DFT results

[DFT (PBEsol)] ScZr2In3 (Cmmm), (010) facet, 13.3 Å thin film: surface energy σ = 1.47 J/m2
[hybrid DFT (HSE06)] CsRbO2Cl (Cm), (010) facet, 4.9 Å thin film (remark: doubtful: it includes the strain energy of another functional's geometry): surface energy σ = 0.16 J/m2
[PET-OMat-S (machine-learned potential)] Mg2Pd (I4/mcm), (100) surface, 9.5 Å film: surface energy σ = 1.11 J/m2
[MACE-MPA-0 (machine-learned potential)] CrNi4 (I4/m), (110) surface, 7.8 Å film: surface energy σ = 2.95 J/m2
[DFT (r2SCAN)] aluminum (Al) (I4/mmm), (110) facet, 10.0 Å thin film (remark: doubtful: it includes the strain energy of another functional's geometry): surface energy σ = 1.10 J/m2 [observed: Al (fcc, Fm-3m): mean surface energy 1.14 J/m²]
[mBEEF] La4InGa2 (R-3m), (10-11) facet, 4.5 Å thin film (remark: doubtful: it includes the strain energy of another functional's geometry): surface energy σ = 0.75 J/m2
[HSEsol] RuPdGa2 (P4/mmm), (110) facet, 8.6 Å thin film (remark: doubtful: it includes the strain energy of another functional's geometry): surface energy σ = 1.72 J/m2
[DFT (PBEsol)] Hf2ZrC2N (P-3m1), (11-20) facet, 8.1 Å thin film: surface energy σ = 3.50 J/m2
[r²SCAN+SOC] MgRu2Ge2 (I4/mmm), (100) facet, 8.4 Å thin film (remark: doubtful: it includes the strain energy of another functional's geometry): surface energy σ = 1.77 J/m2
[MEAM (force field)] Pd2Al (Pnma), (100) facet, 8.1 Å thin film: surface energy σ = 1.55 J/m2
[DFT (PBEsol)] GaAlS3 (Pnma), (010) facet, 7.1 Å thin film: surface energy σ = 0.55 J/m2
[PET-OMat-S (machine-learned potential)] La4HfAs5 (I4), (110) surface, 13.3 Å film: surface energy σ = 0.84 J/m2
[r²SCAN+SOC] LaPdAgSn2 (P4/nmm), (100) facet, 4.6 Å thin film (remark: doubtful: it includes the strain energy of another functional's geometry): surface energy σ = 0.96 J/m2
[DFT (r2SCAN)] KTcO3 (P21/m), (001) facet, 6.5 Å thin film (remark: doubtful: it includes the strain energy of another functional's geometry): surface energy σ = 0.13 J/m2
[DFT (PBEsol)] ZrAg2 (I4/mmm), (100) facet, 3.5 Å thin film: surface energy σ = 1.75 J/m2
[DFT (PBEsol)] VRh2Ga (P4/mmm), (110) facet, 3.9 Å thin film: surface energy σ = 2.33 J/m2